First-principles data

With r2SCAN, we obtain for the complex formed by a sulfur atom occupying an oxygen lattice site and a phosphorus atom occupying a silicon lattice site (SO–PSi) in α-quartz SiO2 (charge -1, C1 symmetry, local vibrational mode: the 2nd highest of 2 found about its light atoms, mostly of atoms other than the defect's P, in a phonon gap) (remark: further local modes may be missing) a fractional contribution to the kinetic energy of the mode from one oxygen atom located 1.67 Å from the defect phosphorus of 0.49, a squared amplitude of the normalized mass-weighted eigenvector on a Si atom close to the defect of 0.32, a fractional contribution to the kinetic energy of the mode from one oxygen atom located 1.64 Å from the defect phosphorus of 0.05 and a fractional contribution to the kinetic energy of the mode from one oxygen atom located 1.65 Å from the defect phosphorus of 0.03.
Calculations on the complex formed by a hydrogen interstitial and a carbon interstitial (H_i–C_i) in diamond cubic Si (charge -1, C1 symmetry, local vibrational mode: the 3rd highest of 6, a bend or wag of H across its bond to C) with r2SCAN yield a KE(defect H)/KE(mode) of 0.93, a KE(defect C)/KE(mode) of 0.06 and an angle between ⟨100⟩ and the displacement of the defect H atom of 13 °.
Calculations on nitrogen on the silicon site (NSi) in β-Si3N4 (charge +2, Cs symmetry, local vibrational mode: the highest of 4) with r2SCAN yield a KE(defect N)/KE(mode) of 0.58, a fraction of the mode's kinetic energy on one N atom 1.35 Å from the defect N atom of 0.16, a fraction of the mode's kinetic energy on one N atom 1.36 Å from the defect N atom of 0.05, a fraction of the mode's kinetic energy on one N atom 1.37 Å from the defect N atom of 0.05 and a vibration angle of the defect's N atom with respect to the c-axis of 89 °.
With r2SCAN, we obtain for the complex formed by an oxygen vacancy and a carbon atom occupying an aluminum lattice site (VO–CAl) in α-Al2O3 (charge +3, C1 symmetry, local vibrational mode: the 3rd highest of 3, mostly of atoms other than the defect's C) a fractional contribution to the kinetic energy of the mode from one oxygen atom located 1.30 Å from the defect carbon of 0.34, a fraction of the mode's kinetic energy on an O atom 1.29 Å from the defect's C (larger fraction of 2 such atoms) of 0.33 and a fractional contribution to the mode's kinetic energy from the smaller contributor of 2 oxygen atoms 1.29 Å from the defect's carbon of 0.32.
With r2SCAN, we obtain for the complex formed by a hydrogen interstitial and interstitial carbon (H_i–C_i) in 4H-SiC (P63mc, no. 186) (4H polytype, charge +1, Cs symmetry, local vibrational mode: the 6th highest of 6, in a phonon gap) a KE(defect C)/KE(mode) of 0.33, a squared amplitude of the normalised mass-weighted eigenvector on a Si atom 1.86 Å from the defect C, larger of 2 such values of 0.13, a kinetic energy fraction of the mode localized on the smaller contributor of the 2 Si neighbors at 1.86 Å from the defect C of 0.11, a fractional contribution to the mode kinetic energy from one C neighbor 1.34 Å from the defect's C of 0.06, a squared amplitude of the normalized mass-weighted eigenvector on a Si atom close to the defect of 0.04 and a KE(defect H)/KE(mode) of 0.03.